1. Ca-Ga-Al compound CaGaAl (#194): DFT (PBEsol) D(E) averaged from about 0.4 eV below to about 0.4 eV above EF 0.404 states/eV per atom
2. TaRuP (tantalum ruthenium phosphide) (#62): r2SCAN meta-GGA D(E) averaged from about 0.4 eV below to about 0.4 eV above EF 0.301 states/eV per atom
3. Mo-Ru-Co-Ni compound Mo4Ru6CoNi (#8), +1.5% [001] uniaxial strain: r2SCAN+rVV10 D(E) averaged from about 0.4 eV below to about 0.4 eV above EF 0.997 states/eV per atom
4. C2P2O6Te2 (#15), pressurized to 6 GPa: r2SCAN+D3(BJ) D(E) averaged from about 0.4 eV below to about 0.4 eV above EF 0.133 states/eV per atom
5. In2BiS4 (indium bismuth sulfide) (#74), +3% [010] uniaxial strain: DFT (PBEsol) (remark: doubtful: the average over energy may be far from the value at the Fermi level itself, and can even change the other way) D(E) averaged from about 0.4 eV below to about 0.4 eV above EF 0.257 states/eV per atom
6. La-Ni-Sn compound La3Ni2Sn7 (#65), -2.4% [010] uniaxial strain: DFT (PBEsol) D(E) averaged from about 0.4 eV below to about 0.4 eV above EF 0.425 states/eV per atom, uniaxial normal stress (compression negative) -3.037 GPa
7. Pd4Mg3Al (P4/mmm), P4/mmm order with 33% unlike pairs: HSE12s D(E) averaged from about 0.4 eV below to about 0.4 eV above EF 0.296 states/eV per atom
8. Cr-Pd-Pt compound Cr2Pd3Pt3 (#69): DFT (PBEsol) (remark: not the ground state) D(E) averaged from about 0.4 eV below to about 0.4 eV above EF 1.324 states/eV per atom, maximum site-projected spin moment 2.785 μ_B
9. Y-Zn compound Y2Zn17 (#166), +2.4% equibiaxial strain in (0001): DFT-LDA D(E) averaged from about 0.4 eV below to about 0.4 eV above EF 0.263 states/eV per atom, E_strain 13.50 meV atom⁻¹, direction-averaged in-plane stress σip (positive for tension) 6.172 GPa
10. Cr-Pt-Zn compound CrPt12Zn3 (#123), -1.5% equibiaxial strain in (001): HLE17 D(E) averaged from about 0.4 eV below to about 0.4 eV above EF 0.849 states/eV per atom, near-EF spin polarization 10.45 %, maximum site-projected spin moment 3.831 μ_B
11. C24H12Cl4N4O2S8 (#2), pressurized to 1 GPa: r2SCAN+D4 D(E) averaged from about 0.4 eV below to about 0.4 eV above EF 0.074 states/eV per atom
12. Ta8BP3 (#89): GAM D(E) averaged from about 0.4 eV below to about 0.4 eV above EF 0.518 states/eV per atom
13. CuAuLi8 (I41/a): LDA+SOC D(E) averaged from about 0.4 eV below to about 0.4 eV above EF 0.354 states/eV per atom
14. ZrSn3S7Te (#156), -0.8% [1-100] uniaxial strain: rev-vdW-DF2 D(E) averaged from about 0.4 eV below to about 0.4 eV above EF 0.220 states/eV per atom, E_strain 0.430 meV atom⁻¹, uniaxial normal stress (compression negative) -0.737 GPa
15. Cr2VNb2N5 (chromium vanadium niobium nitride) (#2), C2/m ordering: GAM D(E) averaged from about 0.4 eV below to about 0.4 eV above EF 0.480 states/eV per atom, near-EF spin polarization 47.24 %, maximum site-projected spin moment 2.900 μ_B
16. Y4SnPTe2 (#10), ordered, space group P2/m, 46% unlike pairs: HSEsol D(E) averaged from about 0.4 eV below to about 0.4 eV above EF 0.267 states/eV per atom
17. TiNbC (titanium niobium carbide) (#156), ordered, space group P3m1, 50% unlike pairs: SOGGA11 D(E) averaged from about 0.4 eV below to about 0.4 eV above EF 0.851 states/eV per atom, relative energy taking the P-3m1 atomic ordering with 12% unlike-species pairs as zero 10.76 meV atom⁻¹
18. Ti-Ag-Pd-Zn compound Ti8AgPdZn2 (#139), +0.5% [001] uniaxial strain: r2SCAN+D3(BJ)-ATM D(E) averaged from about 0.4 eV below to about 0.4 eV above EF 0.667 states/eV per atom, E_strain 0.059 meV atom⁻¹, uniaxial normal stress (compression negative) 0.296 GPa
19. Pt-Cu compound Pt5Cu7 (#8): r2SCAN meta-GGA D(E) averaged from about 0.4 eV below to about 0.4 eV above EF 0.573 states/eV per atom
20. Hf2TiFe4Ge4 (hafnium titanium iron germanide) (#71): DFT (PBEsol) D(E) averaged from about 0.4 eV below to about 0.4 eV above EF 0.927 states/eV per atom, near-EF spin polarization -25.45 %, maximum site-projected spin moment 1.188 μ_B
21. Au-In compound Au9In4 (#215): BEEF-vdW D(E) averaged from about 0.4 eV below to about 0.4 eV above EF 0.261 states/eV per atom
22. ZrTi3Co2Ni2Ge4 (Pm), at 6 GPa: DFT (PBEsol) D(E) averaged from about 0.4 eV below to about 0.4 eV above EF 0.723 states/eV per atom
23. Y-Ru-Zn-Cd compound Y6Ru4ZnCd (#123), -1.5% [001] uniaxial strain: DFT (PBEsol) D(E) averaged from about 0.4 eV below to about 0.4 eV above EF 0.624 states/eV per atom, uniaxial normal stress (compression negative) -1.133 GPa
24. Ge3Pb8C (#156): r2SCAN+rVV10 D(E) averaged from about 0.4 eV below to about 0.4 eV above EF 0.279 states/eV per atom